DFT results

o-hafnium dioxide [No. 29], Y(Hf)–Si(Hf), most stable configuration of each charge state
functional: hybrid DFT (HSE06)
remark: not checked against measurements
min eig(P_ij), elastic dipole tensor, q = -1, E_F − E_VBM = 0 (positive for expansion): 7.7 eV
intermediate principal value of the elastic dipole tensor (positive = expansive) for charge state -1, Fermi level at the VBM: 12.5 eV
P_max(q = -1, E_F = E_VBM), largest eigenvalue of the elastic dipole tensor (positive = expansion): 18.5 eV

wurtzite GaN [P63mc], Be on Ga's site next to a vacancy of Ga, in its lowest form at each charge
functional: DD-r2SCAN
remark: not checked against measurements
min eig(P_ij), elastic dipole tensor, q = -2, E_F − E_VBM = 0 (positive for expansion): -7.5 eV
intermediate principal value of the elastic dipole tensor (positive = expansive) for charge state -2, Fermi level at the VBM: -4.3 eV
P_max(q = -2, E_F = E_VBM), largest eigenvalue of the elastic dipole tensor (positive = expansion): -0.1 eV